Computed values

Q: What does r2SCAN meta-GGA give for an O atom (neighbours Zn at 1.92 Å (which has 4 O), In at 2.09 Å (4 O), In at 2.45 Å (6 O), In at 2.48 Å (5 O); 2.73 Å from the defect) at an O vacancy (charge +2; the missing O was bonded to 2 In and 1 Zn; nearest metals In at 2.2 Å, Zn at 2.3 Å, In at 2.4 Å, Ga at 3.2 Å and In at 3.5 Å) in amorphous InGaZnO4 of low density (4.75 g/cm³) (remark: not checked against measurements; a learned potential made the glass; includes a lasting rearrangement of the glass; without the cell's charged background, about 0.2 eV higher per unit of positive charge; with the core hole its sign may differ)?
A: The initial-state ΔBE(O 1s) vs. the O mean in the defect-free film is 0.36 eV and the O 1s binding energy shift without final-state effects, relative to the same atom in the absence of the defect is 0.95 eV.